First-principles data

Task: estimate the r2SCANh result for trigonal Ba$_3$Hf$_2$O$_9$Sn in P$\bar{3}$m1.
Answer: magnetic moment per atom 0.0 μB per atom

Task: estimate the DFT-PBE result for hexagonal AsLi$_8$Mg in P6$_3$mc.
Answer: magnetic moment per atom 0.0 μB per atom

Task: estimate the DFT-r2SCAN result for orthorhombic Ru$_2$SSe$_4$Zn in Pca2$_1$.
Answer: magnetic moment per atom 0.0 μB per atom

Q: What does r2SCAN+D4 give for rhombohedral PtTe in R$\bar{3}$m?
A: The magnetic moment per atom is 0.0 μB per atom.

Q: What does DFT-r2SCAN give for tetragonal Co$_3$FeMn in I4mm?
A: The magnetic moment per atom is 2.3 μB per atom.

Q: What does r2SCAN+rVV10 give for monoclinic H$_2$MgO$_2$ in C2?
A: The magnetic moment per atom is 0.0 μB per atom.

Task: estimate the DFT-r2SCAN result for monoclinic Mn$_2$N$_3$Na in C2 (remark: the magnetic order is undecided).
Answer: magnetic moment per atom 0.0 μB per atom

Task: estimate the DFT-r2SCAN result for lithium niobate-type GeMgO$_3$.
Answer: magnetic moment per atom 0.0 μB per atom

Task: estimate the DFT-PBEsol result for trigonal F$_2$OTi in P3$_1$21.
Answer: magnetic moment per atom 0.0 μB per atom

Q: What does DFT-r2SCAN give for tetragonal Ce$_2$Fe$_4$P$_3$Si in P4mm (remark: the magnetic order is undecided)?
A: The magnetic moment per atom is 0.1 μB per atom.

Task: estimate the DFT-PBE result for rhombohedral RbSe$_2$Sm in R$\bar{3}$m (remark: 4f moments left out).
Answer: magnetic moment per atom 0.0 μB per atom

Q: What does DFT-r2SCAN give for tetragonal FeO$_6$Sr$_2$Ti in P4/mbm?
A: The magnetic moment per atom is 0.4 μB per atom.

Q: What does r2SCAN+U give for KNa2MnF6 in P-1?
A: The magnetic moment per atom is 0.0 μB per atom.

Task: estimate the DFT-r2SCAN result for rhombohedral MgPb$_5$ in R$\bar{3}$c.
Answer: magnetic moment per atom 0.0 μB per atom

Task: estimate the r2SCAN+rVV10 result for orthorhombic BeNa$_2$Si$_3$ in Pmma.
Answer: magnetic moment per atom 0.0 μB per atom

Q: What does r2SCAN+rVV10 give for tetragonal Ba$_2$CuO$_4$ in I4/mmm?
A: The magnetic moment per atom is 0.0 μB per atom.